Calculated properties

According to r2SCAN, GaSc4S3 [I4/mmm, no. 139] has an absorption cross section per particle volume (C_abs/V) for a small sphere immersed in water, 400 to 700 nm of 22 μm²/μm³ and an absorption cross section per particle volume (C_abs/V) for a small sphere immersed in water, 700 to 1350 nm of 7.9 μm²/μm³.

At the r²SCAN+rVV10 level, Hg2(H2S)(SH) [P1] shows an absorption cross section per particle volume (C_abs/V) for a small sphere immersed in water, 400 to 700 nm of 11 μm²/μm³ and an absorption cross section per particle volume (C_abs/V) for a small sphere immersed in water, 700 to 1350 nm of 14 μm²/μm³.